When ZrTiVN3 (P3m1) (+2.4% biaxial strain in the (0001) plane, other dimensions held) is calculated with revTPSS, the density of states within about 0.2 eV of the Fermi energy is 0.560 states/eV per atom, the energy relative to the unstrained structure is 20.00 meV atom⁻¹ and the average in-plane stress (σxx + σyy)/2 (tensile > 0) is 13.52 GPa. We ran WC on CrIr₅As (P4/mmm, No. 123) (constrained to the CrPt₅As lattice) and found that its net spin moment is 0.08 μB per atom. We ran GGA-PBEsol on WPdSi (Pnma, No. 62) and found that its lowest ω_opt(Γ) (< 0 if imaginary) is 70.03 cm-1. We ran HSE06 hybrid DFT on BaHfPb₂O₆ (F4̄3m, No. 216) and found that its calculated band gap is 4.04 eV.